the gas-phase ligand exchange RhCl3 + Al(CH3)3 → Rh(CH3)Cl2 + Al(CH3)2Cl by CCSD(T)//ωB97X-D3(BJ) (remark: not checked against measurements; a ground state's spin is unsure; a large T1 diagnostic) => 298 K reaction enthalpy -168.7 kJ/mol
gas-phase reaction BMe2(nBu) → BHMe2 + C4H8, C4H8: 1-butene by ωB97M(2)//PBE0-D3(BJ) (remark: not checked against measurements) => ΔH_298K for the reaction 129.8 kJ/mol
gas-phase reaction In(nBu)Cl2 → InHCl2 + C4H8, C4H8: 1-butene by CCSD(T)//PBE0-D3(BJ) (remark: not checked against measurements) => ΔH_298K for the reaction 112.1 kJ/mol
the gas-phase reaction La(tBu)3 → LaH(tBu)2 + Me2C=CH2 by r2SCAN-D4//PBE0-D3(BJ) (remark: not checked against measurements) => ΔH_298K for the reaction 104.2 kJ/mol
the gas-phase oxidative addition Rh(acac)(cod) + HCl → RhH(acac)(cod)Cl, acac: acetylacetonate, cod: 1,5-cyclooctadiene by r2SCAN-D4//ωB97X-D3(BJ) (remark: the same calculation in ωB97M-V missed its lab check on transition metals' reaction enthalpies; a species has a lower, rearranged form) => 298 K reaction enthalpy -16.3 kJ/mol
gas-phase silylation Ru(EtCp)2 + SiH4 → Ru(EtCp)(SiH3) + EtCpH, EtCpH: 1-ethylcyclopentadiene by PW6B95-D3(BJ)//ωB97X-D3(BJ) (remark: not checked against measurements) => 298 K reaction enthalpy 299.3 kJ/mol
gas-phase reaction AlH2(EtCp) → AlH2 + EtCp by r2SCAN+rVV10//PBE0-D3(BJ) (remark: not checked against measurements) => ΔH_298K of reaction 320.6 kJ/mol
gas-phase reaction Ti(iPr)4 → TiH(iPr)3 + propene by ωB97M-V//PBE0-D3(BJ) (remark: not checked against measurements) => ΔH_298K for the reaction 113.3 kJ/mol, reaction free energy at 298 K and 1 bar 57 kJ/mol, reaction free energy at 500 K and 1 bar 18 kJ/mol, reaction free energy at 700 K and 1 bar -21 kJ/mol
gas-phase reaction CH3NHCH2CH2N(CH3)CH3 → CH3N(CH3)CH2CH2NCH2 + H2 by CCSD(T)//PBE0-D3(BJ) (remark: not checked against measurements) => ΔH_298K of reaction 96.3 kJ/mol
gas-phase reaction SiH3Br → SiHBr + H2 by PBE0-D3(BJ) (remark: not checked against measurements) => ΔH_298K of reaction 201.3 kJ/mol, reaction entropy at 298 K and 1 bar 131 J/(mol K)
gas-phase reaction P(NHtBu)3 → P(NH2)(NHtBu)2 + Me2C=CH2 by ωB97M-V//PBE0-D3(BJ) (remark: not checked against measurements) => ΔH_298K for the reaction 66.7 kJ/mol, reaction free energy at 298 K and 1 bar 5 kJ/mol, reaction free energy at 500 K and 1 bar -39 kJ/mol, reaction free energy at 700 K and 1 bar -83 kJ/mol
gas-phase reaction Ni(EtCp)2 → Ni(EtCp)(CH3) + cyclo[C(CH2)CHCHCHCH] by rev-vdW-DF2//PBE0-D3(BJ) (remark: not checked against measurements) => ΔH_298K of reaction 246.1 kJ/mol
gas-phase reaction CH3NC(CH3)NCH2 → CH3C(N)NCH2 + CH3 by ωB97M(2)//PBE0-D3(BJ) (remark: not checked against measurements) => ΔH_298K of reaction 321.7 kJ/mol
the gas-phase protolysis Ga(CH3)3 + HCl → Ga(CH3)2Cl + CH4 by CCSD(T)//ωB97X-D3(BJ) => 298 K reaction enthalpy -147.8 kJ/mol
gas-phase reaction RhO2 → RhO + O by ωB97M-V//PBE0-D3(BJ) (remark: not checked against measurements) => ΔH_298K of reaction 363.4 kJ/mol
gas-phase reaction Sc(NMe2)3 → ScH(NMe2)2 + MeN=CH2 by CCSD(T)//PBE0-D3(BJ) (remark: not checked against measurements) => ΔH_298K for the reaction 197.2 kJ/mol
gas-phase reaction Ni(dmap)2 + H → Ni(CH3N(CH3)CH2CH(CH2)O)(dmap) + H2, dmap: 1-dimethylamino-2-propoxide by ωB97M-V//ωB97X-D3(BJ) (remark: this method missed its lab check on transition metals' reaction enthalpies) => 298 K reaction enthalpy -3.1 kJ/mol, free enthalpy of reaction ΔrG at 100 °C and 1 bar -16.1 kJ/mol, free enthalpy of reaction ΔrG at 200 °C and 1 bar -19.8 kJ/mol, free enthalpy of reaction ΔrG at 300 °C and 1 bar -23.8 kJ/mol, free enthalpy of reaction ΔrG at 400 °C and 1 bar -27.8 kJ/mol
gas-phase reaction MoOF4 + cyclo[NHSiH2NHSiH2] → Mo(cyclo[NSiH2NHSiH2])(OH)F4, second reactant: a molecular model of a silazane ring of two Si; surface modeled: silicon nitride by PBE0-D3(BJ)//ωB97X-D3(BJ) (ωB97X-V for some structures) (remark: not checked against measurements; a structure keeps a stray imaginary mode) => 298 K reaction enthalpy 28.4 kJ/mol
gas-phase reaction TiCp(NMe2)3 + H2 → TiH(NMe2)3 + CpH by r2SCAN-D4//PBE0-D3(BJ) (remark: not checked against measurements) => ΔH_298K for the reaction 145.1 kJ/mol
gas-phase reaction Al(CH3)3 + SiF(OH)(OSiH3)2 → Al(OSiF(OSiH3)2)(CH3)2 + CH4, second reactant: a molecular model of a silanol beside a fluoride; surface modeled: silica by ωB97M-V//ωB97X-D3(BJ) (remark: not checked against measurements; the new group bends back onto the metal, which a surface may not allow) => 298 K reaction enthalpy -179.4 kJ/mol, free enthalpy of reaction ΔrG at 100 °C and 1 bar -155.0 kJ/mol, free enthalpy of reaction ΔrG at 200 °C and 1 bar -148.7 kJ/mol, free enthalpy of reaction ΔrG at 300 °C and 1 bar -142.4 kJ/mol, free enthalpy of reaction ΔrG at 400 °C and 1 bar -136.0 kJ/mol
gas-phase reaction TiCl3(OMe) → TiHCl3 + HCHO by PBE0-D3(BJ) (remark: not checked against measurements) => ΔH_298K for the reaction 285.0 kJ/mol, reaction entropy at 298 K and 1 bar 152 J/(mol K)
the gas-phase reaction Al(CH3CH(CH2)CH3)2(dmap) → AlH(CH3CH(CH2)CH3)(dmap) + CH3C(CH2)CH3, dmap: 1-dimethylamino-2-propoxide by r2SCAN+rVV10//PBE0-D3(BJ) (remark: the same calculation in ωB97M-V missed its lab check) => ΔH_298K of reaction 104.2 kJ/mol
gas-phase reaction MoI4 → MoI3 + I by ωB97M-V//PBE0-D3(BJ) (remark: not checked against measurements; unsure, as CCSD(T) disagrees) => ΔH_298K of reaction 191.0 kJ/mol
the gas-phase reaction AlMe2(NEt2) → AlHMe2 + EtN=CHMe by PBE0-D3(BJ) (remark: not checked against measurements) => ΔH_298K for the reaction 171.1 kJ/mol, reaction entropy at 298 K and 1 bar 183 J/(mol K)